Calculated properties

SrHgF4 in P4/nmm, (2+2) SL | HSE | volume: 15 Å³/atom
GaAl5N3As3 in P3m1 | r²SCAN | formation energy: -0.7 eV/atom
ScZn2 in Cmmm | HSE (remark: doubtful: it includes the strain energy of another functional's geometry) | energy relative to the P6/mmm structure: 1.36 meV/atom
Ir4Co in I4/m | PBEsol+SOC | density of states within about 0.4 eV of the Fermi level: 1.146 states/eV per atom | largest spin moment on one atom: 1.254 μB | largest orbital moment on one atom, in size: 0.058 μB